DFT results

Calculations on Fe₂Sb (P4/nmm) with r2SCAN yield a volume of 16.3 Å³/atom.